Simulation summary

HSE06 on r²SCAN geometries (VASP) predicts that substitutional Bi on the Si site at the (6,2) double Shockley stacking fault on the (0001) plane in carborundum (SiC) (P6₃mc) (4H crystal, Zhdanov numbers ordered toward the Si face, Q = +1, vs. the same defect on a hexagonal bulk site on the energetically favored side of the polar fault) (remark: not checked against measurements; uncertain by about 0.01 eV from the potential step across the fault) has a relative energy of the site in a cubic-stacked layer 0.9 Å from the fault centre towards the anion-terminated face of 0.131 eV, an E_site at d = 1.6 Å from the fault center (cation-face side, cubic layer) of 0.198 eV and a relative energy of the site in a cubic-stacked layer 3.5 Å from the fault centre towards the anion-terminated face of 0.062 eV.